Calculated properties

| Crystal | Space group | Case | Functional | Calculated band gap [eV] |
|---|---|---|---|---|
| NbTaO₅ | Pm, #6 | +3% biaxial strain parallel to (001), zero out-of-plane strain | PBE | 1.40 |
| AlGaN2 | P3m1 | -2% biaxial strain in the (11-20) plane | GW (G0W0 from PBE) | 4.48 |
| NiPtCoFe | Pm, #6 | [100] axis strained by -2.25%, remaining dimensions unchanged | PBEsol | 0.00 |
| Ti₂ZrBa₃O₉ | Amm2, #38 | - | LDA | 2.07 |